Calculated properties

Experimentally, unstrained YB2 (P6/mmm) has a band gap of 0 eV (metallic, no gap).
Q: What does HSE06 give for YB2 [P6/mmm] (on the lattice of NpB2)?
A: The calculated electronic band gap is 0.0 eV.

Q: What does MS1 give for BaLa4Y4 [I4/mmm, no. 139] (cell parameters taken from BaEu4Y4)?
A: The DOS within ~0.2 eV of E_F is 1.446 states/eV per atom.